Calculations on the cleavage of the Si-N bond in SiH(OH)2-NHSiH3 (Si3N4 cluster model) by aqueous HF in the presence of H3PO4 (3 additional explicit water molecules, 1 M preassociated etchant, associative pathway) with ωB97M-V/SMD//B3LYP-D4 (remark: this method missed its lab check; ωB97M-V's Si-N barriers are far below those from measured etch rates) yield an activation free energy at 25 °C (largest rise from the reactants or any earlier minimum) of 39.3 kJ/mol and a log₁₀(k_TST/s⁻¹) per bond (25 °C, [preassociated etchant] = 1 M) of 5.9.